Calculated properties

DFT (PBEsol) predicts that trigonal Ni7AuSn8 (space group P-3m1) has a lowest optical phonon at the zone centre (negative if imaginary) of 57.27 cm⁻¹.

HSE12s gives tetragonal ordered Ir3In0.5Al0.5 (space group P4/mmm) a density of states within about 0.2 eV of the Fermi level of 0.692 states/eV per atom.

r2SCAN meta-GGA gives orthorhombic BaAu2HfS4 (space group I222) a volume of 26.2 Å³/atom.

r2SCAN+SOC predicts that ZrTiMo2Si2 (space group Pmn21) has an energy of formation of -0.70 eV/atom.

rVV10 gives orthorhombic C6H2Br2N2O (space group P2_12_12_1) (at 4 GPa) a lowest optical phonon at the zone centre (negative if imaginary) of 25.51 cm⁻¹.

MACE-MPA-0 (machine-learned potential) predicts that tetragonal CdAl2O4 (space group P-42m) (on the lattice of CdGa2O4) has a bulk modulus of 78 GPa.

AM05 predicts that monoclinic Li2LaSbTe3S (space group Pm) (remark: doubtful) has a mean electron mass of 0.27 m_e.

HSE03 gives Zr8Ru3Pd (space group P4/mmm) (on the lattice of Ti8Ru3Pd) a density of states within about 0.4 eV of the Fermi level of 0.544 states/eV per atom.

r2SCAN meta-GGA gives TaIrCuIn (space group F-43m) a density of 14.37 g/cm³, a mean distance to the nearest neighbour of 2.746 Å, a lattice constant a of 6.341 Å and a mean distance from the Ta site to its 8 nearest neighbours of 2.746 Å.

SevenNet-0 (machine-learned potential) predicts that monoclinic Hf2VWC4 (space group C2/m) has a shear modulus (Hill average) of 97.88 GPa, a Young's modulus (Hill average) of 263.4 GPa, a Poisson's ratio (Hill average) of 0.346, a longitudinal speed of sound in a polycrystal of 5.883 km/s, a transverse speed of sound in a polycrystal of 2.858 km/s and an elastic Debye temperature of 428.8 K.

DFT-LDA gives triclinic C2H18CdN2O12S2 (space group P-1) (at 1.5 GPa) a mean electron mass of 1.06 m_e.

PET-OMat-S (machine-learned potential) gives monoclinic ordered HgS0.75Te0.25 (space group Pm) an energy of formation of -0.11 eV/atom.